Relaxed structures from a DFT study of these cases:
- (cyclopentadienyl)trimethoxohafnium adsorbed on bare cubic TaN(100), distorted
- the reaction HfCp(OMe)3 → C8H13HfO3* + H* (by C-H scission, with the H going to the surface's N; HfCp(OMe)3 = (cyclopentadienyl)trimethoxohafnium) on bare cubic TaN(100), distorted
- the reaction HfCp(OMe)3 → C8H13HfO3* + H* (by C-H scission, on the surface's metal atoms; HfCp(OMe)3 = (cyclopentadienyl)trimethoxohafnium) on bare cubic TaN(100), distorted
- the reaction HfCp(OMe)3 → Hf(C5H5)(OMe)2* + OMe* (HfCp(OMe)3 = (cyclopentadienyl)trimethoxohafnium) on bare cubic TaN(100), distorted

They can include metastable forms and reference structures, such as a clean host or a free molecule. Learned potentials proposed many of the starting structures, and made any amorphous part.

A slab (C8H14HfN48O3Ta48), relaxed in r2SCAN+rVV10 with the first 32 atoms held:
122
Lattice="12.4087 0 0 0 12.4087 0 0 0 27.5" pbc="T T F"
N 0 0 6
N 3.102 0 6
N 6.204 0 6
N 9.306 0 6
Ta 1.551 1.551 6
Ta 4.653 1.551 6
Ta 7.755 1.551 6
Ta 10.858 1.551 6
N 0 3.102 6
N 3.102 3.102 6
N 6.204 3.102 6
N 9.306 3.102 6
Ta 1.551 4.653 6
Ta 4.653 4.653 6
Ta 7.755 4.653 6
Ta 10.858 4.653 6
N 0 6.204 6
N 3.102 6.204 6
N 6.204 6.204 6
N 9.306 6.204 6
Ta 1.551 7.755 6
Ta 4.653 7.755 6
Ta 7.755 7.755 6
Ta 10.858 7.755 6
N 0 9.306 6
N 3.102 9.306 6
N 6.204 9.306 6
N 9.306 9.306 6
Ta 1.551 10.858 6
Ta 4.653 10.858 6
Ta 7.755 10.858 6
Ta 10.858 10.858 6
Ta 2.908 0.036 8.125
N 4.62 1.384 8.101
N 10.849 1.353 8.147
N 7.809 1.641 8.135
N 1.59 1.764 8.099
Ta 9.468 3.083 8.107
N 1.574 4.483 8.102
N 7.779 4.463 8.133
N 4.649 4.829 8.101
N 10.821 4.839 8.127
Ta 9.121 6.216 8.098
N 4.625 7.521 8.109
N 10.827 7.697 8.1
N 7.744 7.935 8.124
Ta 3.291 9.277 8.144
Ta 9.382 9.425 8.133
N 1.595 10.683 8.058
N 7.638 10.706 8.105
N 4.609 11.037 8.099
Ta 9.259 12.264 8.144
Ta 3.305 3.1 8.15
Ta 6.064 3.088 8.197
Ta 12.308 3.107 8.222
Ta 0.139 6.242 8.16
Ta 2.889 6.202 8.157
N 1.601 7.892 8.174
Ta 6.013 9.276 8.186
N 10.975 10.947 8.213
Ta 0.17 12.39 8.206
Ta 6.28 0.002 8.254
Ta 6.338 6.215 8.272
Ta 12.376 9.285 8.398
Ta 7.661 1.433 10.233
Ta 4.804 1.47 10.226
Ta 11.002 1.64 10.239
Ta 1.461 1.678 10.211
Ta 10.973 4.498 10.218
Ta 1.427 4.591 10.212
Ta 4.71 4.648 10.195
Ta 7.624 4.744 10.214
Ta 4.7 7.728 10.195
Ta 4.793 10.964 10.218
Ta 7.67 10.972 10.214
N 9.25 6.112 10.304
N 3.045 6.207 10.322
Ta 10.806 7.701 10.337
N 3.171 9.314 10.348
N 9.258 9.315 10.3
Ta 1.581 10.919 10.253
N 3.124 0.059 10.368
N 3.144 3.101 10.405
N 9.315 3.075 10.35
N 12.393 6.179 10.425
Ta 7.616 7.674 10.424
N 9.345 12.395 10.363
N 12.4 0.041 10.519
Ta 1.274 8.044 10.476
N 6.195 9.337 10.468
Ta 11.063 10.639 10.531
N 6.251 3.085 10.556
N 6.078 6.15 10.714
N 6.211 -0.001 10.928
N 0.021 3.105 10.919
N 0.694 9.866 11.595
O 10.58 7.412 12.443
O 7.683 7.82 12.371
O 10.702 10.54 12.616
H 9.101 6.026 12.811
Hf 11.942 8.871 12.904
H 10.781 5.423 12.978
H 5.789 8.297 13.047
H 8.716 10.058 12.972
H 9.122 11.808 13.017
C 10.105 6.276 13.147
C 6.67 7.688 13.32
C 9.466 10.802 13.271
H 6.336 6.647 13.416
H 2.304 7.629 13.863
H 10.081 6.489 14.218
H 7.024 8.037 14.298
C 1.447 8.09 14.333
H 1.973 10.255 14.328
H 9.612 10.738 14.354
C 1.286 9.471 14.606
H 0.123 6.351 14.759
C 0.3 7.415 14.819
C 0.039 9.648 15.248
C 11.837 8.376 15.385
H 12.032 10.591 15.572
H 10.878 8.178 15.841

A slab (C8H14HfN48O3Ta48), relaxed in r2SCAN+rVV10 with the first 32 atoms held:
122
Lattice="12.4087 0 0 0 12.4087 0 0 0 27.5" pbc="T T F"
N 0 0 6
N 3.102 0 6
N 6.204 0 6
N 9.306 0 6
Ta 1.551 1.551 6
Ta 4.653 1.551 6
Ta 7.755 1.551 6
Ta 10.858 1.551 6
N 0 3.102 6
N 3.102 3.102 6
N 6.204 3.102 6
N 9.306 3.102 6
Ta 1.551 4.653 6
Ta 4.653 4.653 6
Ta 7.755 4.653 6
Ta 10.858 4.653 6
N 0 6.204 6
N 3.102 6.204 6
N 6.204 6.204 6
N 9.306 6.204 6
Ta 1.551 7.755 6
Ta 4.653 7.755 6
Ta 7.755 7.755 6
Ta 10.858 7.755 6
N 0 9.306 6
N 3.102 9.306 6
N 6.204 9.306 6
N 9.306 9.306 6
Ta 1.551 10.858 6
Ta 4.653 10.858 6
Ta 7.755 10.858 6
Ta 10.858 10.858 6
N 1.538 10.655 8.031
N 10.834 10.942 8.046
N 4.621 1.369 8.112
N 10.837 1.365 8.136
N 1.592 1.716 8.116
N 7.797 1.724 8.139
Ta 3.303 3.11 8.145
Ta 9.481 3.114 8.101
N 1.604 4.479 8.103
N 7.808 4.528 8.136
N 4.611 4.857 8.106
N 10.836 4.863 8.135
Ta 2.886 6.234 8.142
Ta 9.186 6.322 8.122
N 4.62 7.573 8.113
N 10.903 7.673 8.064
N 7.677 7.946 8.115
N 1.544 7.975 8.104
Ta 3.273 9.333 8.149
N 7.721 10.675 8.119
N 4.633 11.079 8.086
Ta 9.16 12.344 8.128
Ta 6.335 0 8.245
Ta 6.071 3.113 8.214
Ta 12.318 3.114 8.217
Ta 0.147 6.229 8.196
Ta 6.017 9.317 8.182
Ta 0.145 12.366 8.178
Ta 2.88 12.37 8.163
Ta 6.321 6.229 8.263
Ta 9.412 9.279 8.395
Ta 12.283 9.353 8.367
Ta 7.661 1.467 10.224
Ta 4.714 1.558 10.198
Ta 1.424 1.679 10.226
Ta 10.978 1.699 10.232
Ta 10.977 4.533 10.232
Ta 1.432 4.565 10.222
Ta 4.715 4.641 10.196
Ta 7.651 4.75 10.221
Ta 1.455 7.74 10.204
Ta 4.685 7.71 10.2
Ta 4.693 10.898 10.175
N 3.08 0.07 10.347
N 9.303 6.144 10.348
Ta 10.891 7.767 10.341
Ta 7.575 10.987 10.334
N 9.307 0.042 10.359
N 0.007 0.079 10.437
N 3.123 3.111 10.435
N 9.309 3.108 10.356
N 3.044 6.18 10.385
Ta 7.601 7.625 10.369
N 3.127 9.288 10.381
N 6.156 9.289 10.428
Ta 1.531 10.845 10.363
Ta 10.966 10.906 10.44
N 12.386 6.166 10.519
N 9.19 9.322 10.515
N 6.247 3.106 10.574
N 0.052 9.287 10.641
N 6.079 0.069 10.718
N 6.073 6.152 10.726
N 0 3.119 10.97
H 1.646 10.967 12.139
O 10.568 7.665 12.422
O 7.582 10.622 12.393
O 7.802 7.801 12.486
Hf 9.324 9.374 12.607
C 10.955 11.012 12.643
H 5.697 10.053 13.015
H 9.249 12.395 13.05
H 11.066 5.775 13.087
H 8.396 5.909 13.104
H 6.674 6.3 13.349
C 11.253 6.829 13.33
H 12.334 6.999 13.282
H 12.323 9.37 13.256
C 6.501 10.749 13.292
H 6.115 11.771 13.275
C 7.689 6.705 13.378
C 9.905 11.619 13.415
C 11.5 10.014 13.522
H 10.904 7.024 14.347
H 6.83 10.505 14.308
H 7.913 7.029 14.4
C 10.756 9.951 14.719
C 9.755 10.954 14.651
H 9.048 11.197 15.432
H 10.945 9.304 15.565

A slab (C8H14HfN48O3Ta48), relaxed in r2SCAN+rVV10 with the first 32 atoms held:
122
Lattice="12.4087 0 0 0 12.4087 0 0 0 27.5" pbc="T T F"
N 0 0 6
N 3.102 0 6
N 6.204 0 6
N 9.306 0 6
Ta 1.551 1.551 6
Ta 4.653 1.551 6
Ta 7.755 1.551 6
Ta 10.858 1.551 6
N 0 3.102 6
N 3.102 3.102 6
N 6.204 3.102 6
N 9.306 3.102 6
Ta 1.551 4.653 6
Ta 4.653 4.653 6
Ta 7.755 4.653 6
Ta 10.858 4.653 6
N 0 6.204 6
N 3.102 6.204 6
N 6.204 6.204 6
N 9.306 6.204 6
Ta 1.551 7.755 6
Ta 4.653 7.755 6
Ta 7.755 7.755 6
Ta 10.858 7.755 6
N 0 9.306 6
N 3.102 9.306 6
N 6.204 9.306 6
N 9.306 9.306 6
Ta 1.551 10.858 6
Ta 4.653 10.858 6
Ta 7.755 10.858 6
Ta 10.858 10.858 6
Ta 9.103 0.005 8.081
N 10.838 1.345 8.12
N 4.573 1.383 8.11
N 1.594 1.719 8.119
Ta 9.475 3.072 8.123
N 1.633 4.514 8.085
N 7.816 4.465 8.104
N 4.647 4.872 8.082
Ta 9.17 6.259 8.148
N 4.728 7.559 8.053
N 10.914 7.56 8.109
N 1.503 7.918 8.068
N 7.666 7.963 8.08
Ta 9.429 9.251 8.143
N 1.577 10.63 8.099
N 4.526 11.015 8.109
N 10.772 11.01 8.111
Ta 2.869 12.378 8.135
Ta 6.253 0.001 8.214
N 7.745 1.729 8.152
Ta 6.058 3.112 8.221
Ta 12.347 3.105 8.208
Ta 3.303 3.155 8.175
N 10.819 4.82 8.154
Ta 0.19 6.173 8.232
Ta 6.355 6.192 8.184
Ta 3.258 9.215 8.175
Ta 6.011 9.343 8.207
Ta 12.279 9.301 8.247
N 7.776 10.678 8.155
Ta 0.105 12.374 8.197
Ta 2.957 6.266 8.349
Ta 7.613 1.43 10.246
Ta 4.749 1.459 10.228
Ta 1.396 1.613 10.228
Ta 10.915 1.593 10.198
Ta 10.941 4.538 10.234
Ta 7.71 4.696 10.18
Ta 7.809 7.676 10.166
Ta 10.965 7.82 10.212
Ta 10.916 10.776 10.214
Ta 1.446 10.883 10.197
Ta 4.76 10.962 10.216
Ta 7.597 10.974 10.242
Ta 4.826 4.6 10.286
Ta 4.718 7.845 10.297
Ta 1.482 7.862 10.319
N 9.279 12.399 10.342
N 3.033 0.038 10.364
N 3.111 3.062 10.372
N 9.286 3.072 10.372
N 9.355 6.165 10.406
N 9.298 9.313 10.411
N 3.114 9.428 10.375
Ta 1.336 4.465 10.456
N 3.092 6.135 10.496
N 12.358 6.195 10.519
N 6.233 6.268 10.468
N 6.262 9.326 10.491
N 6.281 3.05 10.552
N 12.33 12.396 10.604
N 12.393 9.362 10.716
N 6.17 0.005 10.974
N 12.234 2.955 11.192
H 12.21 2.945 12.22
O 4.827 4.882 12.388
O 1.866 7.866 12.378
O 4.595 7.719 12.463
Hf 3.127 6.156 12.569
C 1.454 4.554 12.685
H 6.77 4.588 13.021
H 6.53 7.217 13.033
H 3.128 3.149 13.136
H 2.658 9.645 13.064
H 0.141 6.272 13.228
H 6.096 8.936 13.192
H 0.878 9.497 13.157
H 5.657 3.246 13.346
C 5.739 4.337 13.313
C 5.724 7.913 13.299
C 1.825 8.962 13.269
C 2.493 3.955 13.476
C 0.925 5.591 13.525
H 5.556 4.746 14.31
H 5.447 7.743 14.345
H 1.91 8.599 14.299
C 2.652 4.659 14.689
C 1.67 5.682 14.719
H 3.355 4.434 15.479
H 1.498 6.369 15.537
